Computed values

Compound; Space group; Functional; Remark; E_f [eV/atom]
orthorhombic Al₃La₂C; Imm2; MS0; -; -0.2
monoclinic Ag₂B₂TeS₂Se; C2; LDA+SOC; doubtful: it includes the strain energy of another functional's geometry; -0.1